crystal  space group  case  theory  remark  result
the reaction PF2O* → PFO* + F* on Pt(111)  -  -  rev-vdW-DF2  not checked against measurements  reaction energy (each species adsorbed separately) 1.04 eV
baddeleyite-type HfO₂  -  C substituting for O complexed with Sr substituting for Hf, charge +2, on the O site with 3 Hf at 2.04 to 2.14 Å, atom: Sr with 7 O at 2.27 to 3.00 Å, part of the defect  r2SCAN ΔSCF  such values missed their lab check, which had only other elements  core-level Sr 3d binding-energy shift (relative to Sr on Hf's site at charge -2) 2.27 eV; initial-state part of the Sr 3d shift (relative to Sr on Hf's site at charge -2) 2.22 eV; final-state (screening) part of the Sr 3d shift (relative to Sr on Hf's site at charge -2) 0.05 eV
PH₃ on the bare (112̄0) face of 4H-SiC  -  intact molecule, surface coverage 0.93 nm^-2  r2SCAN+rVV10  at best metastable, as a reacted form is lower in r2SCAN+rVV10  deformation energy of the surface 0.19 eV; deformation energy of the adsorbate 0.16 eV; interaction energy of the deformed adsorbate and surface -1.75 eV; nonlocal dispersion term of the adsorption energy -0.20 eV; zero-point energy change on adsorption 0.10 eV; highest harmonic wavenumber of the adsorbate 2533 cm-1
amorphous ternary oxide containing indium and gallium in a mole ratio of 3 to 1  -  In atom (bonded to 6 O at 2.10 to 2.36 Å) (the 2nd highest in coupling of 3 such), defect-free, melt-quenched sample 8  r2SCAN with semicore states  such values missed their lab check, which had only other elements; a learned potential made the glass  quadrupole coupling C_Q of ¹¹⁵In -205 MHz
hydroxylated monoclinic ZrO₂(1̄11) with 4.5×10¹⁴ cm⁻² bridging OH groups  -  reaction O-H* + ZrBr4 → O-ZrBr3* + HBr (first ligand exchange), periodic surface cell, 1.33 nm²  r2SCAN+rVV10  -  zero-point correction to the activation barrier (from the adsorbed state) -0.03 eV; zero-point correction to the transition-state energy (relative to the separated reactants) 0.01 eV; zero-point correction to the adsorption energy before reaction 0.03 eV; zero-point correction to the reaction energy (from the separated reactants to the separated products) -0.11 eV
H(ads) on Mo(321) with an existing NH coverage of 14.4 nm⁻²  -  cell cross-section 1.11 nm^2  optB88-vdW//rev-vdW-DF2  the same calculation in rev-vdW-DF2 missed its lab check on clean surfaces; the search may have missed a lower arrangement of the layer  formation energy (against H2(g)) -0.74 eV; change in adsorption energy from the clean surface (positive if weaker) 0.01 eV
cyclo-CCHCHCHCH adsorbed on Ir(100)  -  -  RPBE//rev-vdW-DF2  the same calculation in rev-vdW-DF2 missed its lab check  formation energy (against CH4(g) and H2(g)) 5.93 eV
Zn₂SnO₄ (P₄₁₂₂) doped to 1.5×10²¹ cm⁻³ with Al on the Zn sublattice (6.25% of sites)  -  ordered array of neutral impurities, 6 nearest-neighbor O, pure host's r2SCAN lattice, local symmetry 2, spin-orbit coupling neglected  TASK on r2SCAN geometries  the same calculation in HSE06 missed its lab check  calculated change in the band gap (undoped host with as many electrons in jellium) -0.055 eV; rise of the absorption edge (undoped host with as many electrons in jellium) 1.244 eV; optical effective mass (undoped host with as many electrons in jellium) 0.481 m_e; unscreened plasma energy (undoped host with as many electrons in jellium) 2.10 eV
one Cl atom on free-standing monolayer h-BN with a single B vacancy whose 3 rim atoms are replaced by O  -  landing-site geometry  r2SCAN+rVV10  -  harmonic wavenumber of the guest with the sheet held still (highest mode) 148 cm-1
substrate-free cubic CeO₂ film (Fm-3m fluorite phase, (100) orientation, 4 cation layers)  -  without adsorbed species  r2SCAN+rVV10  this method missed its lab check  change from the bulk in the spacing between cation layers 1 and 2 (counted from the surface, mean of both faces) 1.4 %; change from the bulk in the spacing between cation layers 2 and 3 (counted from the surface, mean of both faces) 0.8 %
α-Al₂O₃  -  C substituting for Al complexed with Ca substituting for Al, spin-1/2 center with charge -3 and roughly C1 symmetry  PBEsol on HSE06 geometries  -  net spin on all the Al atoms 0.05 electrons; net spin on all the C atoms 0.69 electrons; net spin on all the Ca atoms 0.00 electrons; net spin on all the O atoms 0.25 electrons
zinc-blende Si₀.₅Ge₀.₅  F4̄3m, No. 216  B substituting for Ge complexed with O at an interstitial site, an ordered alloy, charge -1, Cs symmetry, local vibrational mode: the 5th highest of 11, mostly of atoms other than the defect's O and B  DFT-r2SCAN  -  isotope shift of the harmonic wavenumber (¹⁸O in place of ¹⁶O at the defect's O) -0.5 cm-1